Crystal & System & Functional & Wiberg bond index (WBI) for Mg–O(ligand) & Mg–OH Wiberg bond index & Lowest Mg–OH2 Wiberg bond index & Highest Wiberg bond index (WBI) between Mg and a coordinated water molecule \\
\hline
uncharged aqueous species [Mg(NO3)(OH)(H2O)4] & octahedral, singlet, ligand bound by 1 O; ligand, in any protonation state: nitrate & ωB97M-V/SMD//B3LYP-D4 with no outer waters & 0.09 & 0.15 & 0.08 & 0.09 \\